First-principles data

compound	space group	system	theory	E_surf [J/m^2]
YNiGa4 (150)	Cmcm	ISPIN = 1	r2SCAN	1.21
ordered TiGe0.25Si1.75 (20-1)	P-1	-	r2SCAN	1.57